First-principles data

monoclinic zirconia, La-Ti pair (La<sub>Zr</sub>–Ti<sub>Zr</sub>), charge -2, spin 1/2, about C1 symmetry, nucleus: Zr with 7 O at 2.05 to 2.32 Å, 3.55 Å from the atom with the most spin / PBEsol on HSE06 geometries (remark: not checked against measurements) / ⁹¹Zr quadrupole coupling constant C<sub>Q</sub> -29.7 MHz